DFT results

Formula  Symmetry  System  Theory  Remark  Result
K2HfTeO6  Fm-3m  -2.4% uniaxial strain along [001]  r2SCAN-L  -  volume 12.6 Å^3/atom
Ca2CdTeO6  R3  -  DFT-PBEsol  -  G_VRH 42.61 GPa; Hill-averaged Young's modulus 113.7 GPa; elastic stiffness c11 210.1 GPa; elastic stiffness c12 116.5 GPa; elastic stiffness c13 74.78 GPa
Cu₂Ni  I4/mmm, no. 139  -  PET-OMAD-S (machine-learned potential)  -  volume 10.9 Å^3/atom
InY₂RbS₄  P6̄m2, no. 187  -  DFT (LDA)  -  lowest optical phonon frequency at Γ (imaginary shown as negative) 45.99 cm^-1
GaGeSe  R3̄m, no. 166  -  rVV10  -  theoretical band gap Eg 0.00 eV
Ti3Zn2Si  P4/mmm  -  DFT-PBEsol  -  volume 14.5 Å^3/atom
Rh₂CaO₆  P3̄1m, no. 162  -  DFT (r2SCAN)  doubtful  G_VRH 29.87 GPa; Hill-averaged Young's modulus 82.19 GPa; elastic stiffness c11 196.2 GPa; elastic stiffness c12 152.9 GPa; elastic stiffness c13 75.22 GPa; elastic stiffness c33 104.0 GPa
Lu₃AsS₂  P3̄m1, no. 164  -  DFT-PBEsol  -  bulk resistivity at room temperature 22.9 μΩ·cm
Au₂SrGeS₂Se₂  C2, no. 5  constrained to the SrAg₂GeS₂Se₂ lattice  hybrid DFT (HSE06)  -  theoretical minimum direct band gap 0.796 eV
Fe₃Cd₂Si  R3̄m, no. 166  biaxial ε∥ = +1.6%, (0001) plane  hybrid DFT (HSE06)  -  volume 15.8 Å^3/atom
ordered HgSe₀.₂Te₀.₈  R3m, no. 160  -  r2SCAN+D3(BJ)-ATM  -  formation enthalpy -0.18 eV/atom
PtSnHfSe₅S  P1, no. 1  -  r2SCAN+rVV10  doubtful  hole eff. mass (directional harmonic avg.) 0.873 m₀
Ga₂TiMg  P4/mmm, no. 123  -  hybrid DFT (HSE06)  -  density of states within about 0.2 eV of the Fermi energy 0.269 states/eV per atom; Fermi velocity averaged over the Fermi surface 7.034 10⁵ m/s
KHCl₂  C2/c, no. 15  -  DFT (r2SCAN)  -  d_avg (Cl site to first-shell neighbours) 1.554 angstrom
FePd  I41/amd  -0.5% biaxial strain in the (001) plane  DFT-PBEsol  without LO-TO splitting  highest optical phonon frequency at Γ 231 cm^-1
ordered Cd₀.₇₅Mg₀.₂₅Se₀.₂₅Te₀.₇₅  Pmm2, no. 25  -  DFT (r2SCAN)  -  volume 33.2 Å^3/atom
In5SnSb3Te  P1  -2.4% uniaxial strain along [010]  PET-OMat-S (machine-learned potential)  -  volume 36.8 Å^3/atom
ZrAlSiN  P6₃mc, no. 186  -  MS2  doubtful: it includes the strain energy of another functional's geometry  formation enthalpy -0.28 eV/atom
ScAuS₂  R3̄m, no. 166  -  DFT (r2SCAN)  doubtful  conduction-band effective mass 0.41 m₀
LaIrSiN  P4/nmm  -  hybrid DFT (HSE06)  -  theoretical band gap Eg 0.00 eV
AlZr₂C  R3̄m, no. 166  -  HSEsol  -  theoretical band gap Eg 0.00 eV
FeAg₂SiS₄  Fmm2, no. 42  -  DFT-PBEsol  -  magnetization M 0.00 μ_B/atom
Se5S3  P1  at 6 GPa  rVV10  without LO-TO splitting  highest optical phonon frequency at Γ 382 cm^-1
Al₂InMgSr  Imm2, no. 44  -  DFT-PBEsol  -  volume 24.3 Å^3/atom
SbAsO₄  I4₁/a, no. 88  -  DFT (LDA)  -  formation enthalpy -1.35 eV/atom
AlBP₂  Cm, no. 8  -  DFT-PBEsol  -  polycrystalline P-wave velocity 8.882 km/s; transverse sound velocity vt of the polycrystalline aggregate 5.222 km/s; Debye temperature (elastic) 689.0 K
Ga₂N  R3̄m, no. 166  -  hybrid DFT (HSE06)  -  density of states within about 0.2 eV of the Fermi energy 0.160 states/eV per atom
ordered Mo₀.₅W₀.₅Pt₅  C2/m, no. 12  -  PET-OMAD-S (machine-learned potential)  -  volume 15.0 Å^3/atom
AlGa₃N₃Sb  Cm, no. 8  biaxial ε∥ = -2.4%, (001) plane  DFT-PBEsol  without LO-TO splitting  highest optical phonon frequency at Γ 604 cm^-1
ScVN2  R-3m  -  DFT (r2SCAN)  -  lowest optical phonon frequency at Γ (imaginary shown as negative) 205.7 cm^-1
Cu₄AuHf  F4̄3m, no. 216  external pressure of 4 GPa  DFT-PBEsol  -  density of states within about 0.2 eV of the Fermi energy 0.525 states/eV per atom
MgSrNI  P6̄m2, no. 187  -  DFT-PBEsol  -  elastic stiffness c13 26.33 GPa; elastic stiffness c33 105.8 GPa; elastic stiffness c44 15.95 GPa; Poisson's ratio from the Hill-averaged bulk and shear moduli 0.316; polycrystalline P-wave velocity 4.241 km/s; transverse sound velocity vt of the polycrystalline aggregate 2.201 km/s